DFT (PBEsol) predicts that the (100) surface plane of Ti$_2$Mo$_2$CN$_3$ [Imm2] (5.7 Å slab) has an electronic density of states near the Fermi level (within about 0.2 eV) of 0.388 states/eV per atom.

vdW-DF gives the (110) surface plane of LuReNiAl [F$\bar{4}$3m] (6.7 Å slab) an electronic density of states near the Fermi level (within about 0.2 eV) of 0.955 states/eV per atom.

DFT (PBE) predicts that CaCdPb [P-62m] has an electronic density of states near the Fermi level (within about 0.2 eV) of 0.204 states/eV per atom.

DFT (PBEsol) gives the (001) surface of WGe2 [I4/mmm] (4.1 Å film) an electronic density of states near the Fermi level (within about 0.2 eV) of 1.221 states/eV per atom.

PBE+D3 predicts that Mg$_3$La [Fm$\bar{3}$m] has an electronic density of states near the Fermi level (within about 0.2 eV) of 0.478 states/eV per atom and an average Fermi velocity of 5.901 10⁵ m/s.

DFT (r2SCAN) predicts that the (010) surface plane of SnIn [C2/m] (8.4 Å slab) has an electronic density of states near the Fermi level (within about 0.2 eV) of 0.517 states/eV per atom.

rev-vdW-DF2 gives the (100) surface of WMo5 [C2/m] (3.8 Å film) an electronic density of states near the Fermi level (within about 0.2 eV) of 1.262 states/eV per atom.

DFT (PBE) predicts that the (001) surface of Ni3Sn4 [C2/m] (15.3 Å film) has an electronic density of states near the Fermi level (within about 0.2 eV) of 0.593 states/eV per atom.